{"formula": "HoPt₂Cu₂In", "sg": "P4̄m2, tetragonal", "xc": "the learned potential PET-OMat, at its own relaxed structure and not DFT's", "volume, as a learned potential alone relaxes it [Å³ per atom]": 17.14, "formation energy, as a learned potential alone relaxes it [eV per atom]": -0.581, "energy above rivals, as a learned potential alone relaxes it [meV per atom]": 67}